Computed values

With r2SCAN+rVV10, we obtain for an O atom (in a molecule with no bond to the surface; bonded to H and S; donating an H bond to O) of intact adsorbed MeSO3H on a-SiO<sub>2</sub> with OH coverage of 4.1 nm⁻² (adsorbed at an areal density of 0.69/nm²) (remark: one small patch, and a learned potential made the glass; the surface is metastable, as it has a lower form) an oxygen–hydrogen bond length of 1.00 Å, an oxygen–sulfur bond length of 1.56 Å, a length of the hydrogen bond donated to oxygen, measured between H and the acceptor of 1.73 Å and a Δz above the uppermost heavy atom of the adsorbate-free surface of 0.2 Å. With r2SCAN+rVV10, we obtain for an O atom (in C8H21HfN2O; bonded to H and Hf, and to Hf of the surface; donating an H bond to O) of the adsorbed product of the step O-Hf(NEt2)3* + H2O → O-Hf(NEt2)2(OH)* + HNEt2 (earlier: Hf(NEt2)4 binds at O-H and loses NEt2 as HNEt2) on HfO<sub>2</sub>(-111) (monoclinic, hydroxylated, 2.3 terminal OH nm⁻² + 2.3 bridging OH nm⁻²) (adsorbed at an areal density of 0.76/nm²) (remark: the product may have lower forms) an oxygen–hydrogen bond length of 0.97 Å, an oxygen–hafnium bond length of 2.06 Å, a length of the O-Hf bond to the substrate of 2.19 Å, a length of the hydrogen bond donated to oxygen, measured between H and the acceptor of 2.21 Å and a Δz above the uppermost heavy atom of the adsorbate-free surface of 0.3 Å. Calculations on a surface O atom (bonded to H and 2 Al, and to Al of the adsorbate; donating 2 H bonds to O; 0.1 Å above the adsorbate-free surface's top heavy atom) beside the adsorbed product of the step O-AlMe2* + H2O → O-AlMe(OH)* + CH4 (earlier: AlMe3 monomer binds at O-H and loses Me as CH4) on hydroxylated α-Al<sub>2</sub>O<sub>3</sub>(0001) surface with 15.3 bridging OH groups per nm² (adsorbed at an areal density of 0.73/nm²) with r2SCAN+rVV10 (remark: the product may have lower forms) yield an oxygen–hydrogen bond length of 0.99 Å, a shortest O–Al bond length of 1.86 Å, a distance from O to its farthest bonded Al neighbor of 2.20 Å, a distance from surface O to the bonded Al atom of the adsorbate of 1.91 Å and a minimum d(H···A) for hydrogen bonds donated to O of 1.94 Å.